DFT results

trigonal YGaCl in #164 by r2SCAN+rVV10 => interlayer sliding barrier 1.81 meV/Å², interlayer slip barrier (harder-to-shear interface if there are two) 1.81 meV/Å²